DFT results

compound, space group, case, functional, remark, result
amorphous In-Ga-Zn-O (In:Ga:Zn = 3:1:1), -, "O atom (bonded to 2 In and 1 Ga; 3.06 Å from the defect) at an O vacancy with one H 3.6 Å away (charge -1; as H on metal; the missing O was bonded to 3 In; the metals nearest to the vacant site are Ga at 1.7 Å, In at 1.7 Å, In at 2.3 Å, In at 3.1 Å and In at 3.1 Å)", r2SCAN, "such values missed their lab check; a learned potential made the glass; it may ionize in a larger cell; metals trap two of the electrons, and in HSE06 such forms are almost never as stable as charge +1", C_Q (e²qQ/h) of ¹⁷O 4.94 MHz; electric field gradient asymmetry parameter 0.72
hexagonal lanthanum oxide, P-3m1, "copper on the lanthanum site (Cu_La), charge -1, spin 1/2, about Cs symmetry, nucleus: La with 7 O at 2.33 to 2.95 Å, 4.01 Å from the atom with the most spin", r2SCAN on HSE06 geometries, hardly checked against measurements for such a metal; the isotropic part lacks core polarization, ¹³⁹La isotropic hyperfine coupling constant 6.35 MHz; ¹³⁹La dipolar hyperfine term A_dip (A∥ = A_iso + 2A_dip) 2.28 MHz
"hydroxylated α-cristobalite SiO2(101) (single silanols, 4.9 OH/nm²)", -, "surface O atom (bonded to H and Si, and to Hf of the adsorbate; level with the adsorbate-free surface's top heavy atom) beside the adsorbed product of the step O-Hf(OEt)3* → O-HfH(OEt)2* + MeCH=O (earlier: Hf(OEt)4 monomer binds at O-H and loses OEt as EtOH), areal coverage of 0.61 per square nanometer", r2SCAN ΔSCF on r2SCAN+rVV10 geometries, "its lab check passed, but had no case like this; the product may have lower forms", "O 1s binding energy (referenced to the vacuum level of the adsorbate-free surface, calibrated to one measured line) 539.25 eV; binding energy offset of the oxygen 1s photoemission peak from the substrate's own peak 1.28 eV; O 1s BE shift from the substrate line (initial-state part only) 1.06 eV; final-state (screening) contribution to the O 1s binding energy shift from the substrate line 0.22 eV"
aqueous HF + H3O⁺ attack on the Si-H bond of the SiGe model cluster SiH(GeH3)2-H, -, "reactants plus 3 explicit H2O, preformed etchant complex conc. 1 M, direct non-adduct route", ωB97M-V/C-PCM//B3LYP-D4, this method missed its lab check, "overall free-energy barrier ΔG‡ (25 °C, largest climb from the reactants or any earlier minimum) 114.0 kJ mol⁻¹; log10 of the reaction rate per bond in 1/s from the Eyring equation at 25 °C with the preassociated etchant complex at 1 M -7.2"
H3PO4 attack on a Zn(OH)(H2O)2-TeH cluster representing ZnTe with Zn–Te bond rupture in aqueous medium, -, "extra explicit waters: 3, etchant: 1 M, path: new group binds to the metal first", LC-ωPBE-D3(BJ)/SMD//B3LYP-D4, this method missed its lab check; includes the metal's uptake of water; the metal may hold too few waters, "Gibbs free energy of the reactant complex relative to the separated reactants at 25 °C -39.3 kJ mol⁻¹; Gibbs free energy of the first transition state (Zn-O bond formation) relative to the separated reactants at 25 °C -14.2 kJ mol⁻¹; Gibbs free energy of the intermediate (bond intact, new non-water ligand on the metal) relative to the separated reactants at 25 °C -55.9 kJ mol⁻¹; Gibbs energy of the Zn–Te cleavage transition state (TS2) at 25 °C measured from the reactants at infinite separation -10.9 kJ mol⁻¹; Gibbs free energy of the product complex relative to the separated reactants at 25 °C -18.3 kJ mol⁻¹"
silicon-I, -, "platinum–zinc defect pair (Pt_Si–Zn_Si), charge -1, spin 1/2, about Cs symmetry, nucleus: Si with 4 Si at 2.36 Å, 5.99 Å from the atom with the most spin, mean of 2 alike", r2SCAN on HSE06 geometries, sensitive to the k-mesh, net spin within the atom's Voronoi cell 0.019 electrons
aqueous complexation of the [Co(C5H7O2)(H2O)4]⁺ cation by the C5H7O2⁻ anion to produce [Co(C5H7O2)2(H2O)2] + 2 H2O, -, "ligand, in any protonation state: acetylacetonate", PBE0-D3(BJ)/SMD//B3LYP-D4 with 12 explicit outer waters, the same calculation in ωB97M-V/SMD missed its lab check; the method's mean absolute error on like measurements is 3.3 log units, log10 of the complex formation constant at 25 °C 9.1
amorphous Ga2O3, -, "O atom (bonded to 3 Ga; 3.05 Å from the defect) at an O vacancy holding two H (charge +2; as one H on metal and a hydroxyl; the missing O was bonded to 3 Ga; nearest metals Ga at 1.8 Å, Ga at 1.9 Å, Ga at 2.3 Å, Ga at 3.0 Å and Ga at 3.7 Å)", HSE06 on r2SCAN geometries, such values missed their lab check; a learned potential made the glass, C_Q (e²qQ/h) of ¹⁷O 6.42 MHz
SiIOH adsorbed on Mo/Si-terminated tetragonal MoSi2(110), -, -, r2SCAN+rVV10//rev-vdW-DF2, "the same calculation in rev-vdW-DF2 missed its lab check; some starts fell apart, so it may be short-lived", "formation energy relative to H2O(g), SiH4(g), HI(g) and H2(g) -2.96 eV"
zinc-blende InP, F-43m, "vacancy of P next to interstitial H, charge +1, spin 1/2, about Cs symmetry, nucleus: P with 4 In at 2.56 Å, 6.54 Å from the atom with the most spin", PBEsol on HSE06 geometries, this charge is never the stable one; the isotropic part lacks core polarization; in a test radical the isotropic part was over 25% off the all-electron value, isotropic ³¹P hyperfine coupling constant 34.8 MHz; ³¹P anisotropic hyperfine coupling constant b (A∥ = a + 2b) 4.59 MHz
diamond-cubic Ge, Fd-3m, "As on Ge's site next to C on Ge's site, net spin 0 μB at charge +1 and 1 μB at charge 0", DD-r2SCAN, the pair isn't bound at some charges, (1+/0) CTL above the VBM 0.24 eV; (1+/0) CTL below the CBM 0.47 eV
reaction of IrF6 with CH3CH2OH to form Ir(CH3CH2O)F5 and HF in the gas phase, -, -, transition-state theory with Eckart tunneling on r2SCAN-D4//ωB97X-D3(BJ), the same calculation in ωB97M-V missed its lab check on rates; strong spin-orbit coupling is left out, log10(k∞/cm³ molecule⁻¹ s⁻¹) at 100 °C -29.9; log10(k∞/cm³ molecule⁻¹ s⁻¹) at 200 °C -26.2; log10(k∞/cm³ molecule⁻¹ s⁻¹) at 300 °C -23.8; log10(k∞/cm³ molecule⁻¹ s⁻¹) at 400 °C -22.1
a-In-Zn-O (cation ratio In:Zn = 2:1), -, "O atom (bonded to 3 In; 3.25 Å from the defect) at an O vacancy (charge +2; the missing O was bonded to 1 In and 3 Zn; nearest metals Zn at 1.8 Å, Zn at 2.0 Å, In at 2.7 Å, Zn at 2.7 Å and In at 3.3 Å)", LAK on r2SCAN geometries, such values missed their lab check; a learned potential made the glass, C_Q (e²qQ/h) of ¹⁷O -3.39 MHz
Mg diffusion along the Σ = 9 (114)[1-10] symmetric tilt boundary in body-centered cubic Mo, -, -, r2SCAN, this method missed its lab check, Em of the substitutional Mg–Mo vacancy pair along [1-10] 2.44 eV; Em of the substitutional Mg–Mo vacancy pair along [22-1] 2.58 eV; migration energy of the Mg interstitial or interstitialcy along [22-1] 2.16 eV
a-In-Ga-O (cation ratio In:Ga = 1:2), -, "O atom (bonded to 1 In and 2 Ga; 3.79 Å from the defect) at an O vacancy with one H 3.4 Å away (charge +1; as H on metal; the missing O was bonded to 1 In and 3 Ga; the metals nearest to the vacant site are Ga at 1.8 Å, Ga at 2.0 Å, Ga at 2.2 Å, In at 2.7 Å and Ga at 3.3 Å)", r2SCAN, "such values missed their lab check; a learned potential made the glass; the sign means little, as η is near 1", C_Q (e²qQ/h) of ¹⁷O -4.97 MHz; electric field gradient asymmetry parameter 0.93
elementary step CH3OH* → CH3O* + H* on CO-covered Ir(211) with 9.1 preadsorbed CO per nm², -, periodic surface cell of 1.09 square nanometres, harmonic transition-state theory on rev-vdW-DF2, this method missed its lab check on clean surfaces' barriers, "log₁₀ of the forward rate constant kf (s⁻¹) at 200 °C 6.1; log₁₀ of the forward rate constant kf (s⁻¹) at 300 °C 7.2; log₁₀ of the forward rate constant kf (s⁻¹) at 400 °C 8.0; log10 of the site-normalized backward rate constant in s⁻¹ at unit coverages, 300 °C 10.4"
cubic gallium phosphide, -, "interstitial germanium (Ge_i), in the most stable geometry along its diffusion pathway", HSE06, a rival form or path lies close; not checked against measurements, "relaxation volume at charge +2, Fermi level at the top of the valence band 25.2 Å3; relaxation volume in charge state +2 with the Fermi level at the conduction band minimum 18.8 Å3"
single W adatom on 1.5% biaxially tensile-strained Au(111), -, -, transition-state theory on r2SCAN+rVV10, "not checked against measurements; the adatom is metastable, as it's lower once it enters or rearranges the surface", "rate constant k_hop(25 °C) per path, easiest direction 6.6e+10 s⁻¹"
HfSiO4, I41/amd, "Ti on Hf's site next to a vacancy of O, charge 0, atom: Si with 3 O at 1.65 to 1.68 Å, 1.4 Å from the defect", PBEsol ΔSCF on r2SCAN geometries, such values missed their lab check; the frozen core may make Si's shifts 10 to 20% too large, "EB(Si 2p) − EB(Si 2p, perfect crystal) -0.99 eV"
amorphous Ga-Zn oxide (Ga:Zn = 1:5), -, "O atom (bonded to 1 Ga and 3 Zn; 2.80 Å from the defect) at an O vacancy holding two H (charge +2; as one H on metal and a hydroxyl; the missing O was bonded to 1 Ga and 3 Zn; nearest metals Ga at 1.7 Å, Zn at 2.1 Å, Zn at 2.1 Å, Zn at 2.3 Å and Zn at 3.4 Å)", HSE06 on r2SCAN geometries, such values missed their lab check; a learned potential made the glass, C_Q (e²qQ/h) of ¹⁷O 2.13 MHz
an O vacancy holding one H in amorphous In2O3, -, mean over sites, r2SCAN + transition-state theory, a learned potential made the glass; not checked against measurements; in r2SCAN it would probably ionise first at some sites, "order of magnitude (log10) of the per-second rate of the lowest-barrier H hop among the metals at 400 °C, charge state +1 0.5"
"OH/H-terminated GaAs(110) (one OH on each surface Ga, one H on each surface As)", -, "band of the Ga-O stretch of OH bonded to Ga (4 modes per cell) at the reacting site after the step O-H* + MoO2Cl2 → O-MoO2Cl* + HCl, slab model with a cell area of 1.4 nm²", r2SCAN+rVV10, not checked against measurements; the product may have lower forms, infrared intensity per cell for polarization perpendicular to the surface 40 km/mol
reactant complex of the gas-phase reaction Si(CH3)2(N(CH3)2)2 + Si(OH)3(Si(OH)3) → Si(CH3)2(N(CH3)2)(Si(OH)3) + Si(OH)3(N(CH3)2), -, "singlet; second reactant: a molecular model of an oxygen vacancy, which is an Si-Si bond; surface modeled: silica", PBE0-D3(BJ)//ωB97X-D3(BJ), not checked against measurements, H − H(separated reactants) at 298 K -51.5 kJ mol⁻¹
clean rutile SnO2(110), -, "ordered monolayer of the phosphonic acid C11H25O4P (R-PO(OH)2 → RPO3H* + H*, R = 11-hydroxyundecyl, H* on a surface anion), areal density 3.11 nm⁻², 2-molecule supercell", BEEF-vdW on rev-vdW-DF2 geometries, "not checked against measurements; sensitive to the slab's thickness; a proton has passed between the heads, so the equation gives their average form", "average reaction energy per adsorbate (uncoated surface and gas as reference, negative = favourable) -3.46 eV"
S in place of one Ni atom 0.1 Å below the Ni/Si-terminated NiSi(010) surface, -, "axes b < a < c, S relaxes off the site", BEEF-vdW on rescaled rev-vdW-DF2 geometries, "the same calculation in rev-vdW-DF2 missed its lab check on pure metals; metastable, as the impurity lies lower away from the site", "E_sub (S vs. H2S(g) − H2(g), Ni vs. FM solid Ni) -0.34 eV; energy change on moving the impurity to this site from an equivalent site 5.0 Å below the surface -3.68 eV"
subsurface interstitial N under the Si-terminated tetragonal WSi2(112) surface, -, "1.2 N atoms/nm², most stable site up to 2.15 Å deep", rev-vdW-DF2, -, d_min(N–W) 2.27 Å
*N2H4 → *NH2NH + *H on Ru(10-15) predosed with oxygen to 8.9 atoms nm⁻², -, periodic surface cell of 1.35 square nanometres, RPBE//rev-vdW-DF2, "the layer rearranges into a higher form than its reference, and a lower one may exist; the search may have missed a lower arrangement of the layer; any barrier to entering the layer is left out", energy of the activated complex relative to the reactant in the gas phase 0.32 eV
cubic titanium nitride, Fm-3m, tin on the titanium site (Sn_Ti), optB86b-vdW on r2SCAN geometries, not checked against measurements, "defect formation energy of dissolved Sn, chemical potentials fixed by bulk Sn and bulk Ti 6.93 eV"
dissociation of adsorbed Ni(CH2CHCH2)2 into adsorbed Ni(CH2CHCH2) and CH2CHCH2 on Si-terminated NiSi2(111) with 15.6 preadsorbed Ni atoms per nm², -, periodic surface cell of 1.15 square nanometres, harmonic transition-state theory on optB88-vdW//rev-vdW-DF2, the same calculation in rev-vdW-DF2 missed its lab check on clean surfaces' barriers; an adsorbed state may be short-lived; an earlier saddle may be higher, log₁₀ of the forward rate constant kf (s⁻¹) at 200 °C 13.0; log₁₀ of the forward rate constant kf (s⁻¹) at 300 °C 13.1; log₁₀ of the forward rate constant kf (s⁻¹) at 400 °C 13.1
orthorhombic AlZr, Cmcm, Cl at a vacancy of Al near Al on Zr's site, LAK + defect scattering theory, not checked against measurements; may depend on the cell's size, direction-averaged residual resistivity per atomic percent in the dilute limit 56.3 μΩ cm per at.%
ferroelectric orthorhombic hafnium oxide, -, "nitrogen–titanium defect pair (N_O–Ti_Hf), charge +3, at a 3-fold site of O, C1 symmetry, local vibrational mode: the only one", PBEsol at r2SCAN's lattice, "its lab check passed, but had no case like this; the structure may be metastable in r2SCAN", vibrational frequency in the harmonic approximation 944 cm^-1
interstitial H near the interface of SiO2 on Ge(001), -, "0.4 Å into the amorphous SiO2 from interface 2, bonded to 1 O at charge +1, bonded to 1 O at charge -1", r2SCAN, "one site in one model; includes a wider rearrangement of the stack; its rebonding leaves an atom further out short of a bond; the H stays a proton, with its electrons on the stack's own atoms; its depth differs with its charge; the same calculation in HSE06 missed its lab check", effective correlation energy U_eff at charge state 0 -0.79 eV